First-principles data

Task: estimate the DFT-PBEsol result for the (111) surface of Cr [Im-3m] (6.5 Å film).
Answer: electron work function 4.33 eV
Experiment gives Cr (Im-3m) a work function of 4.6 eV (clean surface).

Q: What does RPBE give for B11 TiAg?
A: The electronic DOS in a window of about ±0.2 eV centered on the Fermi energy is 0.442 states/eV per atom and the average Fermi velocity is 4.120 10⁵ m/s.

Task: estimate the RPBE result for the (100) surface of ZnCl2 [Pna21] (9.6 Å film) (remark: doubtful: it includes the strain energy of another functional's geometry).
Answer: specific surface energy 0.23 J/m2

Q: What does DFT-r2SCAN give for Cd₂HgS₂Se [P3m1, no. 156]?
A: The unit-cell parameter a is 4.233 angstrom and the cell parameter along the c axis is 10.38 angstrom.